Computed values

When the surface reaction CH3CH* + O* ⟶ CH2CH* + OH* on the Ir(111) slab is calculated with rev-vdW-DF2, the transition-state C–H bond length for the bond being broken is 1.43 Å, the r(H···O) of the newly forming bond in the transition structure is 1.21 Å, the absolute value of the transition-state imaginary frequency, frozen slab is 1191 1/cm, the total net Bader charge of the adsorbed species in the TS geometry is -0.63 e and the ZPE correction to the forward barrier is -0.12 eV.
We ran PBE0-D3(BJ)//ωB97X-D3(BJ) on the gas-phase dissociative ionization e⁻ + InMePh → InMe⁺ + Ph + 2 e⁻ (remark: not checked against measurements) and found that its thermochemical threshold at 0 K is 8.82 eV.